| compound | system | functional | remark | result |
|---|---|---|---|---|
| amorphous SiO2 with 4.1 OH per nm² | reaction O-H* + HfCl4 → O-HfCl3* + HCl at a full inhibitor layer of benzotriazole (bound by benzotriazole + OH* → C6H4N3* + H2O; 2.1 per nm²), 1.45 nm² cell, gas at 10 Pa | transition-state theory on rev-vdW-DF2//r2SCAN+rVV10 | not checked against measurements; one patch of a glass that a learned potential made; the slab has a lower form; with estimated vibrations | Arrhenius activation energy E_a with the adsorbed state as initial state, T = 250 °C 0.80 eV; log10 of the surface reaction rate constant relative to the adsorbed state, k in s⁻¹, T = 250 °C 5.4; log10 of the fraction of impinging molecules that react at 250 °C -3.3 |
| clean copper (111) surface | reaction pyrrole → NC4H4* + H* (by N-H scission), at a gas pressure of 10 Pa, in a 0.88 nm² simulation cell | transition-state theory on r2SCAN+rVV10 | this method missed its lab check on sticking probabilities | Arrhenius activation energy E_a with the adsorbed state as initial state, T = 250 °C 0.92 eV; log10 of the first-order pre-exponential factor for reaction of the adsorbed species in s⁻¹ at 250 °C 12.6; log10 of the surface reaction rate constant relative to the adsorbed state, k in s⁻¹, T = 250 °C 3.8; log10 of the rate constant of the reverse reaction in s⁻¹ at 250 °C 3.4; log10 of the fraction of impinging molecules that react at 250 °C -4.5 |
| amorphous Al2O3 with 7.2 OH per nm² | reaction O-H* + HfCl4 → O-HfCl3* + HCl at a full inhibitor layer of (dimethylamino)trimethylsilane (bound by SiMe3(NMe2) + H* → SiC3H9* + C2H7N; 2.7 per nm²), less one molecule per cell,, 1.11 nm² cell, gas at 10 Pa | transition-state theory on HSE06-D3(BJ)//r2SCAN+rVV10 | not checked against measurements; one patch of a glass that a learned potential made; the slab has a lower form; with estimated vibrations | Arrhenius activation energy E_a with the adsorbed state as initial state, T = 250 °C 0.97 eV; log10 of the surface reaction rate constant relative to the adsorbed state, k in s⁻¹, T = 250 °C 3.8; log10 of the rate constant of the reverse reaction in s⁻¹ at 250 °C 11.8; log10 of the fraction of impinging molecules that react at 250 °C 0.0 |
| clean ruthenium (0001) surface | reaction Ru(EtCp)(NC4H4) → Ru(EtCp)* + NC4H4* (Ru(EtCp)(NC4H4) = (ethylcyclopentadienyl)(pyrrolyl)ruthenium) at a full inhibitor layer of (dimethylamino)trimethylsilane (bound by SiMe3(NMe2) → SiC5H14N* + ½ H2; 1.9 per nm²), less one molecule per cell,, at a gas pressure of 10 Pa, in a 1.57 nm² simulation cell | transition-state theory on optB88-vdW//r2SCAN+rVV10 | not checked against measurements; from a constrained structure, not a true saddle; with estimated vibrations | Arrhenius activation energy E_a with the adsorbed state as initial state, T = 250 °C 0.87 eV; log10 of the surface reaction rate constant relative to the adsorbed state, k in s⁻¹, T = 250 °C 4.7; log10 of the rate constant of the reverse reaction in s⁻¹ at 250 °C 2.9; base-10 logarithm of the per-site forward rate in s⁻¹ at 250 °C, assuming no reverse reaction 4.0 |